DFT results

We ran r2SCAN on HSE06 geometries on Al on Si's site next to interstitial H in HfSiO4 (I41/amd) (charge +1, spin 1/2, about C1 symmetry, nucleus: O with 1 Si at 1.63 Å and 2 Hf at 2.12 to 2.33 Å, 2.67 Å from the atom with the most spin) and found that its nuclear quadrupole coupling constant of ¹⁷O is 2.83 MHz and its Voronoi atomic spin population ρ is 0.075 electrons.
We ran r2SCAN on HSE06 geometries on substitutional C on the Al site neighboring substitutional Ge on the Al site in alpha-aluminum oxide (charge -1, spin 1/2, about C3 symmetry, nucleus: O with 4 Al at 1.84 to 1.98 Å, 4.13 Å from the atom with the most spin, mean of 3 alike) (remark: this charge is never the stable one) and found that its nuclear quadrupole coupling constant of ¹⁷O is 2.20 MHz and its Voronoi atomic spin population ρ is 0.004 electrons.